Within r2SCAN, interphase-boundary diffusion of Pt along coincidence-matched Rh(111)/Al-terminated α-Al2O3(0001) (commensurate 3:1 interface supercell, rotated 30°, Al2O3 strained -2.2%/-2.2%) (remark: this method missed its lab check; an idealized interface; the cell's two interfaces act on each other across the thin layer) is found to have an energy of the substitutional Pt above the most stable state of Pt there of 0.00 eV and an energy of the pair of substitutional Pt and a vacancy on Rh sites above the most stable state of Pt there of 0.97 eV.